Crystal  Symmetry  Case  Method  Remark  Result  experiment
a-Al2O3 (7.2 OH/nm²)  -  reaction O-H* + InMe3 → O-InMe2* + CH4 (InMe3 = trimethylindium), lateral cell area: 1.11 nm²  r2SCAN+rVV10  this method missed its lab check on barriers; one patch of a glass that a learned potential made; the slab has a lower form  transition-state energy (relative to the separated reactants) -0.94 eV  -
gaseous HfCp(NMe2)2⁺  -  singlet, cation of: (cyclopentadienyl)bis(dimethylamido)hafnium  ωB97X-D3(BJ)  -  N-Hf-N angle 111 degrees  -
orthorhombic NiSi (nickel monosilicide)  Pnma  (111) surface, outer planes as cut: Ni/Si/Si/Ni at depths of 0.0/0.1/0.2/0.3 Å, axes: 5.2 × 3.4 × 5.6 Å  RPBE//rev-vdW-DF2  not checked against measurements  work function 4.59 eV  NiSi (Pnma): work function = 4.82 eV
hydroxylated monoclinic HfO2(-111), with 2.3 terminal OH and 2.3 bridging OH per nm²  -  surface O atom (bonded to 3 Hf, and to Mo of the adsorbate; 1.2 Å below the adsorbate-free surface's top heavy atom) beside the adsorbed product of the step O-MoF5* + H2O → O-MoF4(OH)* + HF (earlier: MoF6 binds at O-H and loses F as HF), coverage 0.76 per nm²  r2SCAN ΔSCF on r2SCAN+rVV10 geometries  its lab check passed, but had no case like this; the product may have lower forms  core-level O 1s binding energy (from the vacuum level of the adsorbate-free surface, calibrated to one measured line) 536.00 eV; core-level O 1s binding-energy shift (relative to the substrate's own line) 0.79 eV; initial-state part of the O 1s shift (relative to the substrate's own line) 0.80 eV; final-state (screening) part of the O 1s shift (relative to the substrate's own line) -0.01 eV  -
isolated Co adatom on Cu(111) at an A step (square microfacet)  -  -  RPBE  the same calculation in r2SCAN+rVV10 missed its lab check on metal adatoms  adsorption energy at the step's foot, from the free atom (negative if bound) -3.031 eV  -
gaseous SnMe(NH2)2⁺  -  singlet, cation of: diamido(methyl)tin  ωB97X-D3(BJ)  -  Hirshfeld charge on the Sn atom 0.90 e; Hirshfeld charge on the methyl ligand 0.10 e; Hirshfeld charge on each amido ligand 0.00 e  -
an isolated pair of neutral Sb and Tl atoms  -  lowest electronic state found, head-on collision, by centre-of-mass energy  scalar-relativistic Hartree-Fock  not checked against measurements; lacks spin-orbit coupling, which matters here  distance of closest approach (at 1 eV) 2.386 Å; distance of closest approach (at 3 eV) 2.166 Å; distance of closest approach (at 10 eV) 1.874 Å; distance of closest approach (at 30 eV) 1.589 Å; distance of closest approach (at 100 eV) 1.295 Å  -
amorphous SiO2 with a surface OH density of 4.1 nm⁻²  -  band of the O-H stretch of hydrogen-bonded OH bonded to Si (the 2nd highest in wavenumber of 3 such; one mode per cell) at the reacting site before the step O-H* + O-SiMe2(NMe2)* → (O)2SiMe2* + HNMe2 (earlier: SiMe2(NMe2)2 binds at O-H and loses NMe2 as HNMe2), lateral cell size 1.5 nm²  PBEsol  such values missed their lab check in r2SCAN+rVV10; one small patch, and a learned potential made the glass  harmonic wavenumber 3180 cm-1  -